At the harmonic transition-state theory on optB88-vdW//rev-vdW-DF2 level, metal–ligand bond cleavage on Ru(0001) (Ru(cyclo[C(CHCH3)CHCHCHCHCH])(chd)* → Ru(chd)* + cyclo[C(CHCH3)CHCHCHCHCH]*) (chd: 1,3-cyclohexadiene) (remark: the same calculation in rev-vdW-DF2 missed its lab check on barriers; close to its periodic image, so may depend on the cell's size; the barrier may be far too high, as the path may not begin at the reactant's lowest pose; no saddle, as the path falls straight to the products) shows a log10 k_f(200 °C) in s⁻¹ of 9.4, a log10 k_f(300 °C) in s⁻¹ of 10.1, a log10 k_f(400 °C) in s⁻¹ of 10.5 and a lg(k_rev/s⁻¹) at 300 °C, site-normalised, unit coverages of 5.6.
According to harmonic transition-state theory on r2SCAN+rVV10//rev-vdW-DF2, *Al(CH3)F → *Al(CH3) + *F over Mo(321) (remark: the same calculation in rev-vdW-DF2 missed its lab check on barriers) has a log10 k_f(200 °C) in s⁻¹ of 11.6, a log10 k_f(300 °C) in s⁻¹ of 11.8, a log10 k_f(400 °C) in s⁻¹ of 12.0 and a lg(k_rev/s⁻¹) at 300 °C, site-normalised, unit coverages of 8.8.